La₂Ni₅Ga₄ (Fmmm) by r2SCAN meta-GGA -> mean Bader atomic volume of lanthanum 21.8 Å3, mean Bader atomic volume of nickel 15.6 Å3, mean Bader atomic volume of gallium 15.8 Å3
MgMnGeO₄ (Imma) by r2SCAN+U -> hole mass along the a-axis 2.3 m0, hole effective mass along the b axis 2.3 m0, hole effective mass along [001] 29 m0
ScRuRhSi (F4̄3m) by r2SCAN meta-GGA -> Im ε_inter at ħω = 3 eV 12, Im ε_inter at ħω = 5 eV 20
C10H22MnN4O16P4 (P-1) by r2SCAN+U+rVV10 -> nearest-neighbour bond length d(Mn–O) 2.12 Å